MoSSe in P-3m1, No. 164, nanosheet, 3 ML by PBE (remark: doubtful) => EA 4.7 eV
tetragonal O2Zr, (100) slab, 5.4 Å thick film by LDA => EA 2.5 eV [measured: O2Zr (phase not stated): electron affinity 2.07 eV]
In2Al2PAs3 in Cm, (010) surface, 4.1 Å film by HSE06@PBE => EA 3.4 eV
Ge2N2O, (110)-oriented film, ~9 Å thick by PBE+D3(BJ) => EA 5.1 eV
O2Ti-II, (010) slab, 5.5 Å thick film by PBE => EA 4.6 eV [measured: O2Ti (rutile, P42/mnm): electron affinity 4 eV (single crystal, vacuum-reduced n-type, derived using Au work function 4.9 eV, Au Schottky barrier height)]
Si, (111) slab, 6.3 Å slab, dangling bonds saturated with H by LDA => EA 3.7 eV
magnesium tantalum niobium oxide MgTaNbO6 in P-421m, No. 113, (100) slab, 9.5 Å thick film by PBEsol => EA 5.1 eV
NaAgH2F4 in C2/m, (010) surface, 8.8 Å film by SCAN => EA 2.9 eV